First-principles data

crystal	space group	system	method	remark	result
SnPt₃S₈	P3̄m1	-	PBE+D3(BJ)	-	lattice constant a 7.211 Å; lattice parameter c 4.954 Å; mass density 7.148 g/cc; average nearest-neighbor distance 2.415 Å; mean layer spacing 4.954 Å
V2NbC3	P-3m1	-	DFT-PBE	-	formation energy per atom -0.5 eV/atom
Mg₅Pb	R32	neutral magnesium vacancy (next to 9 Mg and 3 Pb), calculated in a cell of 24 atoms	PBE+D3(BJ)	doubtful	average DOS within approximately ±0.4 eV of the Fermi level 0.446 states/eV per atom
InAlSb₂	C2	-	DFT-PBE	-	lattice constant a 6.423 Å; b 6.412 Å; lattice parameter c 6.441 Å; mass density 4.824 g/cc; average nearest-neighbor distance 2.751 Å; mean nearest-neighbour (NN) distance of indium for a coordination number of 4 2.848 Å
CuAu-I ordered InGaAs2	P-4m2	-	DFT-PBE	-	lattice constant a 4.215 Å; lattice parameter c 5.997 Å
TaC	-	(001)-oriented film, thickness ≈ 9 Å, Hf substituted for the outermost Ta	DFT-PBEsol	-	computed VBM–CBM gap 0.0 eV
LaPd2Si2	I4/mmm	(100) surface, 8.6 Å film	PET-MAD-S 1.6 (machine-learned potential)	-	surface energy 1.4 J m-2
KBi₂	I4₁/amd	strontium replacing potassium, 25% Sr-doped, under +3.6% (001) epitaxial strain	WC	doubtful	average DOS within approximately ±0.4 eV of the Fermi level 0.450 states/eV per atom
BiSbI₆	R3	atomically thin sheet, 2-layer	r2SCAN+D3(BJ)	-	ionization energy 6.4 eV
Si₃Ge₃N₈	R3̄m	-	DFT-PBEsol	-	hole conductivity effective mass (directional harmonic mean) 0.643 mₑ; isotropic shear modulus μ (Hill approximation) 209.1 GPa; VRH-averaged elastic modulus E 499.4 GPa; ω_max(Γ) of the simulation cell 878.6 cm^-1; E_mix (ref. Ge₃N₄ and Si₃N₄, both Fd3̄m) 77.77 meV/atom
MoSeTe	P6₃mc	atomically thin sheet, 2-layer	DFT (LDA)	doubtful	CBM depth below vacuum 4.9 eV
Ga₂Al₃P₅	Cm	silicon replacing gallium, 1 of 6 replaced	PBEsol+D3(BJ)	doubtful: it includes the strain energy of another functional's geometry	ΔE_sub 1.1 eV